First-principles data

- (110)-oriented Rb2TcBr2I4 surface (space group C2/m), 12.3 Å film: rVV10 density of states within about 0.2 eV of the Fermi level 1.406 states/eV per atom
- (10-11)-oriented intermetallic Nb6Cr7 surface (space group R-3m), 8.3 Å film: r2SCAN mean distance to the nearest neighbour 2.434 Å, distance between the film's outermost nuclei 7.322 Å, shortest distance between two atoms 2.020 Å
- V3C (space group Cmcm), (110) surface, 8.4 Å film: r2SCAN mean distance to the nearest neighbour 2.144 Å, distance between the film's outermost nuclei 7.495 Å, shortest distance between two atoms 2.091 Å
- (110)-oriented intermetallic Au3Cu surface (space group Pmmm), 8.1 Å film: vdW-DF-cx work function 5.00 eV
- intermetallic Ti2Pd3 (space group C2/m), Ag at the Ti position (AgTi), 1 in 12: PBEsol substitution energy 0.96 eV
- rhodium, Ru substitutional (RuRh), 1 in 27: MVS density of states within about 0.4 eV of the Fermi level 1.421 states/eV per atom
- intermetallic Ni2CuIn2 (space group P3m1): r²SCAN+rVV10 volume 15.6 Å³/atom
- intermetallic Pd5Au (space group C2/m): HSE12s computed band gap 0.00 eV
- Y3MnAl3Ge2 (space group P-62m), (10-10) surface, 11.9 Å film: PET-OMat-S (machine-learned potential) (remark: not the ground state) surface energy 1.17 J/m2
- intermetallic Ti5Pd (space group P4/mmm): PBEsol (remark: without LO-TO splitting) highest zone-center phonon frequency 269 cm-1
- Bi2In2Sb2Te9 (space group C2/m), 2D slab, 1 layer: HSE12s computed band gap 0.67 eV
- magnesium hafnium indium nitride MgHf4InN2 (space group P-6m2): MVS density of states within about 0.2 eV of the Fermi level 0.389 states/eV per atom
- intermetallic IrRh2Zn (space group I-4m2), neutral Rh on the Zn site (RhZn), 32-atom cell: PBEsol density of states within about 0.4 eV of the Fermi level 0.854 states/eV per atom
- Co6BSi2 (space group P-62m), neutral B interstitial (B_i), 27-atom cell, from the pure elements: OFR2 (remark: doubtful: it includes the strain energy of another functional's geometry) formation energy 1.27 eV
- (100)-oriented intermetallic Ti3Ag surface (space group P4/nmm), 8.6 Å film: r2SCAN mean distance to the nearest neighbour 2.780 Å, distance between the film's outermost nuclei 7.165 Å, shortest distance between two atoms 2.654 Å
- intermetallic Rh2CoRu5Ni4 (space group Cm): r2SCAN formation energy 0.14 eV/atom
- rubidium barium oxide Rb2BaO2 (space group C2/m), F at the O position (FO), 1 in 14: HSE06 (remark: doubtful: the run may have ended in a false, metastable or unconverged electronic or spin state) computed gap between filled and empty levels 0.000 eV, net spin moment of the cell 0.000 μB, largest spin moment on one atom 0.000 μB
- intermetallic NbW2Mo (space group F-43m), Ti at the W position (TiW) (next to 4 Mo and 4 W), 1 in 16: HSE06 density of states within about 0.4 eV of the Fermi level 0.439 states/eV per atom
- (100)-oriented intermetallic W2RuNi surface (space group I4/mmm), 3.8 Å film: r2SCAN work function 4.36 eV
- nickel perrhenate (space group P-3m1): LDA+U largest spin moment on one atom 1.712 μB
- (10-10)-oriented intermetallic CoAuCuSn3 surface (space group P-3m1), 10.6 Å film: OFR2 computed band gap 0.00 eV
- tantalum molybdenum sulfide TaMoS4 (space group Pmma), 2D slab, 3 layers: rVV10 work function 6.12 eV
- ThOHCl (space group R-3m), 2D slab, 1 layer: rVV10 formation energy -2.47 eV/atom
- (110)-oriented intermetallic MnCo2Al surface (space group Fm-3m), 4.0 Å film: PBEsol mean distance to the nearest neighbour 2.345 Å, distance between the film's outermost nuclei 2.321 Å, shortest distance between two atoms 2.311 Å